Computed values

Crystal & Symmetry & System & Functional & Remark & ΔE$_B$(Y 3d) relative to Y_Hf (q = -1) [eV] & Y 3d initial-state CLS vs. Y_Hf (q = -1) [eV] & Final-state relaxation contribution to the Y 3d BE shift (reference: Y on the Hf sublattice at charge -1) [eV] \\
\hline
HfZrO4 & Pc & Sc on Hf's site next to Y on Hf's site, polar orthorhombic phase, Hf and Zr in alternate (001) planes, charge 0, atom: Y with 7 O at 2.16 to 2.35 Å, part of the defect & r²SCAN ΔSCF & such values missed their lab check, which had only other elements & -0.04 & -0.05 & 0.01 \\